DFT results

We ran hybrid DFT (HSE06) on Zr on Al's site in Al8SbAs7 (space group F-43m) (an ordered alloy, on the 16e site with 4 As neighbours at a mean 2.48 Å) (remark: this method missed its lab check on levels) and found that its emission bandwidth at room temperature for hole capture by a center of charge 0 is 0.20 eV.
We ran hybrid DFT (HSE06) on an iron-on-cadmium substitution in ordered Mg0.75Cd0.25Te (space group #215) (an ordered alloy) (remark: this method missed its lab check on levels) and found that its emission bandwidth at room temperature for electron capture by a center of charge +1 is 0.29 eV.
When a tantalum-on-zinc substitution in cubic ZnS is calculated with DD-RSH-CAM, the emission bandwidth at room temperature for electron capture by a center of charge +2 is 0.35 eV.
We ran DD-RSH-CAM on a germanium-on-aluminum substitution in ordered In0.25Al0.75P (space group #215) (an ordered alloy) (remark: a lower state may be missing; this method missed its lab check on levels) and found that its emission bandwidth at room temperature for hole capture by a center of charge 0 is 0.27 eV.
We ran DD-RSH-CAM on potassium at an interstitial site in ordered Hf0.5Zr0.5O2 (space group #4) (an ordered alloy) (remark: a lower state may be missing; the carriers may be the host's own; this method missed its lab check on levels) and found that its emission bandwidth at room temperature for hole capture by a center of charge 0 is 0.72 eV.
When a rhenium-on-dysprosium substitution in Dy2O3 (space group #206) (on the 8a site with 6 O neighbours at a mean 2.28 Å) is calculated with hybrid DFT (HSE06), the emission bandwidth at room temperature for electron capture by a center of charge +2 is 0.68 eV.
When a rhodium-on-aluminum substitution in yttrium aluminum garnet (Y3Al5O12) (on the 16a site with 6 O neighbours at a mean 1.92 Å) is calculated with DD-RSH-CAM, the emission bandwidth at room temperature for electron capture by a center of charge +1 is 0.71 eV.
When a bismuth-on-aluminum substitution in ordered Ga0.25Al0.75P (space group #215) (an ordered alloy) is calculated with hybrid DFT (HSE06), the emission bandwidth at room temperature for hole capture by a center of charge 0 is 0.24 eV.
When a vanadium-on-lithium substitution in trigonal LiNbO3 is calculated with DD-RSH-CAM (remark: this method missed its lab check on levels), the emission bandwidth at room temperature for electron capture by a center of charge +3 is 0.82 eV.
When a rhenium-on-gallium substitution in zinc blende GaP (space group #216) is calculated with DD-RSH-CAM, the emission bandwidth at room temperature for hole capture by a center of charge -1 is 0.25 eV.
We ran hybrid DFT (HSE06) on a silver-on-hafnium substitution in CdI2-type HfS2 (remark: a lower state may be missing) and found that its emission bandwidth at room temperature for electron capture by a center of charge -1 is 0.40 eV.
We ran DD-RSH-CAM on a copper-on-aluminum substitution in ordered In0.25Al0.75As (space group #215) (an ordered alloy) (remark: this method missed its lab check on levels) and found that its emission bandwidth at room temperature for electron capture by a center of charge -1 is 0.21 eV.